First-principles data

Formula & Space group & System & Method & Remark & Result \\
\hline
tetragonal Ti3Ni4Sb4 & No. 121 & (101) surface, outermost layer half a layer of Sb, subsurface Ni & r²SCAN & - & surface energy 1.63 J/m2 \\
monoclinic Sc3S4 & No. 12 & arsenic dissolved at low concentration & r²SCAN & it replaces S & heat of solution at saturation 0.16 eV; change of volume 6.0 Å³ per solute atom \\
triclinic ordered Hf0.875Ti0.125O2 & No. 1 & N incorporated on the O sublattice (N_O), 1a site at (0.88, 0.13, 0.76) & r2SCAN with HSE06 band edges & further charges may be stable & transition level above valence band (+3/+2) 1.34 eV; transition level below conduction band (+3/+2) 3.40 eV; transition level above valence band (+2/-1) 1.48 eV; transition level below conduction band (+2/-1) 3.27 eV \\
monoclinic V2Te9 & No. 15 & (010) surface, outermost layer 3 Te, subsurface 2 Te, from the bulk band edges & r2SCAN+rVV10 & - & ionization potential 4.85 eV \\